DFT results

r²SCAN shifted to the HSE06 gap predicts that trigonal LaBiSnO6 [#163] has an optical absorption edge at 1 μm⁻¹ (direct transitions only) of 3.89 eV, a calculated offset of the absorption onset above the band gap of 0.28 eV, an optical absorption edge at 10 μm⁻¹ (direct transitions only) of 4.28 eV, a direct optical absorption coefficient α at λ = 589 nm of 0.00 per μm and an ideal PCE at 0.5 μm absorber thickness (direct transitions only) of 0.2 %.
r²SCAN shifted to the HSE06 gap gives monoclinic SrCdTi2O6 [#15] an optical absorption edge at 1 μm⁻¹ (direct transitions only) of 5.03 eV, a calculated offset of the absorption onset above the band gap of 0.26 eV, an optical absorption edge at 10 μm⁻¹ (direct transitions only) of 5.28 eV, a direct optical absorption coefficient α at λ = 589 nm of 0.00 per μm and an ideal PCE at 0.5 μm absorber thickness (direct transitions only) of 0.0 %.